DFT results

| formula | symmetry | functional | remark | energy per atom referenced to the Amm2 structure [meV/atom] |
|---|---|---|---|---|
| tetragonal perovskite KNbO3 | - | MACE-MPA-0 (machine-learned potential) | - | 1.61 |
| cubic BaTiO3 | Pm-3m, No. 221 | LAK | - | 7.68 |
| rhombohedral Pb2SSe | R-3m, No. 166 | LDA | doubtful: it includes the strain energy of another functional's geometry | -48.61 |